| Compound | Symmetry | Functional | Remark | Result |
|---|---|---|---|---|
| trigonal Na2O3Te | P321 | r2SCAN+D3(BJ) | - | m_h* (harmonic average over directions) 4.293 mₑ |
| Zn7SeS5Te | Cm | PBEsol+D3(BJ) | - | m_h* (harmonic average over directions) 0.375 mₑ |
| trigonal AlInN4Sc2 | P3m1 | DFT-PBEsol | - | m_h* (harmonic average over directions) 0.624 mₑ; Voigt–Reuss–Hill shear modulus 52.86 GPa; isotropic Young's modulus in the Voigt–Reuss–Hill (VRH) scheme 142.2 GPa; elastic constant C11 237.5 GPa; elastic constant C12 121.1 GPa |
| rhombohedral Al4As4MgSe | R3m | DFT (r2SCAN) | - | m_h* (harmonic average over directions) 0.363 mₑ |
| orthorhombic Br2Cl2Cs2I2S | Fmmm | DFT-PBEsol | doubtful | m_h* (harmonic average over directions) 0.194 mₑ |
| trigonal Pt3Si3Ti2Zr | P3m1 | DFT (r2SCAN) | - | m_h* (harmonic average over directions) 0.627 mₑ |
| monoclinic Ba2MgSe6SrZn2 | C2/m | WC | - | m_h* (harmonic average over directions) 0.525 mₑ |
| trigonal AlS3Si | P-31m | r2SCAN+D3(BJ) | - | m_h* (harmonic average over directions) 1.323 mₑ |
| ScZn2SbS5O | P1 | DFT-PBEsol | - | m_h* (harmonic average over directions) 1.021 mₑ; Voigt–Reuss–Hill shear modulus 31.20 GPa; isotropic Young's modulus in the Voigt–Reuss–Hill (VRH) scheme 83.14 GPa; max. Γ phonon freq. (computed cell) 549.5 cm⁻¹; mixing energy relative to ScZn2SbO6 and ScZn2SbS6 in the R3 structure 13.93 meV per atom; Voigt-Reuss-Hill Poisson ratio ν_VRH 0.332 |
| orthorhombic Ca3N3Ta | Cmcm | DFT-PBEsol | - | m_h* (harmonic average over directions) 0.444 mₑ; Voigt–Reuss–Hill shear modulus 47.28 GPa; isotropic Young's modulus in the Voigt–Reuss–Hill (VRH) scheme 120.0 GPa; Voigt-Reuss-Hill Poisson ratio ν_VRH 0.269; polycrystalline longitudinal elastic wave velocity v_l 5.540 km s⁻¹ |
| tetragonal BNaO2 | I-42d | hybrid DFT (HSE06) | doubtful | m_h* (harmonic average over directions) 1.582 mₑ |
| trigonal C2SiZr | P3m1 | WC | - | m_h* (harmonic average over directions) 0.337 mₑ |
| TiSiO4 | I41md | DFT (r2SCAN) | - | m_h* (harmonic average over directions) 1.562 mₑ; max. Γ phonon freq. (computed cell) 896.1 cm⁻¹ |
| orthorhombic ordered Ga0.2Al0.8P | Imm2 | DFT (r2SCAN) | - | m_h* (harmonic average over directions) 0.337 mₑ |
| trigonal C4Si3Ti | P3m1 | DFT-PBEsol | - | m_h* (harmonic average over directions) 0.724 mₑ; Voigt–Reuss–Hill shear modulus 90.17 GPa; isotropic Young's modulus in the Voigt–Reuss–Hill (VRH) scheme 235.9 GPa; elastic constant C11 415.2 GPa; elastic constant C12 112.1 GPa |
| orthorhombic Al2NP | Pmn2_1 | MS2 | doubtful | m_h* (harmonic average over directions) 0.418 mₑ |